rev-vdW-DF2 run on the reaction CH3Br* → CH3* + Br* on Si-terminated NbSi2(10-12) finished: C–Br distance in the transition state, breaking bond = 2.66 Å, TS imaginary mode frequency with a frozen slab (absolute value) = 250 cm-1, net Bader charge of the adsorbate at the transition state = -0.43 e, zero-point vibrational energy correction to the forward reaction barrier = -0.10 eV